Simulation summary

Formula & Case & Method & Remark & Result \\
\hline
freestanding (001)-oriented film of SnO$_2$ in the α-PbO$_2$ structure (Pbcn, 10 cation layers thick) & bare slab, Miller indices for a 4.7 × 5.7 × 5.2 Å cell & r2SCAN+rVV10 & not checked against measurements & in-plane surface stress τ in the direction of the 4.72 Å cell vector (positive in tension) 3.03 N/m; surface stress component perpendicular to the 4.72 Å axis (positive in tension) 2.70 N/m; unsigned shear surface stress along the cell's 4.72 Å side 0.00 N/m \\
elementary step Mo(C$_6$H$_6$)$_2$* → Mo(C$_6$H$_6$)* + C$_6$H$_6$* on Mo(321) at an H precoverage of 10.8 nm⁻² & in-plane cell area 1.67 nm² & optB88-vdW//rev-vdW-DF2 & the same calculation in rev-vdW-DF2 missed its lab check on clean surfaces' barriers; no saddle, and the path may rise further & apparent barrier along the proposed path, referenced to the gas-phase reactant -2.52 eV \\
bare Si(100), with buckled dimers (p(2×2)) & C atom (in C5H5Mg; bonded to H, 2 C and Mg; one of 5 alike) of the adsorbed product of the step MgCp2 → Mg(C5H5)* + C5H5*, coverage 0.85 per nm² & r2SCAN ΔSCF on r2SCAN+rVV10 geometries & not checked against measurements; the product may have lower forms & C 1s BE shift from Cp2Mg vapor (reference atom: C bonded to H, 2 C and Mg) -0.85 eV; ground-state (initial-state) contribution to the C 1s CLS relative to C bonded to H, 2 C and Mg in gas-phase MgCp2 0.55 eV; final-state part of the C 1s XPS binding-energy shift relative to C bonded to H, 2 C and Mg in isolated MgCp2 -1.40 eV \\
zircon-type HfSiO$_4$ & zinc replacing hafnium, total spin moment of 2 μB in the +2 charge state and 1 μB in the +1 charge state & HSE06 & the same atoms are lower as another defect & transition level ε(2+/+) measured from the VBM 0.08 eV; transition level ε(2+/+) measured down from the CBM 7.16 eV \\
gaseous GaCl2(iPr-amd) & name: dichloro(N,N'-diisopropylacetamidinato)gallium & binary-encounter-Bethe (BEB) theory on G0W0 levels//ωB97X-D3(BJ) & this method missed its lab check & peak value of the total electron ionisation cross-section Q$_{ion}$ 35.5 Å² \\
Ga$_2$O$_3$ with an amorphous structure & Ga atom (bonded to 4 O; 3.71 Å from the defect) at an O vacancy (charge +2; the missing O was bonded to 3 Ga; nearest metals Ga at 2.4 Å, Ga at 2.5 Å, Ga at 2.7 Å, Ga at 3.1 Å and Ga at 3.7 Å) & LAK on r2SCAN geometries & such values missed their lab check; a learned potential made the glass; includes a lasting rearrangement of the glass & nuclear quadrupole coupling constant C_Q of ⁷¹Ga -23.4 MHz \\
atomic Cl adsorbed on Si-terminated Mo3Si(110) precovered with 3.7 N(CH3)2 per nm² & 1.35 nm² cell & optB88-vdW//rev-vdW-DF2 & the same calculation in rev-vdW-DF2 missed its lab check on clean surfaces; the layer rearranges into a higher form than its reference, and a lower one may exist; the search may have missed a lower arrangement of the layer & adsorption energy E$_{ads}$ (negative = bound) -3.42 eV; change in adsorption energy relative to the clean surface (positive = weaker binding) -0.10 eV \\
SiH$_4$* decomposition to SiH$_3$* and H* on the (211) face of iridium carrying 1.6 acetylacetonate groups per square nanometer & 1.82 nm² cell, acac: acetylacetonate & r2SCAN+rVV10//rev-vdW-DF2 & the same calculation in rev-vdW-DF2 missed its lab check on clean surfaces' barriers; the layer has a lower arrangement that the search missed; counts from the reactant's rearranged layer; the search may have missed a lower arrangement of the layer; the saddle is mainly another motion than the bond's breaking; further bonds break past the saddle & E$_{TS}$ relative to the gas-phase reactant 0.08 eV \\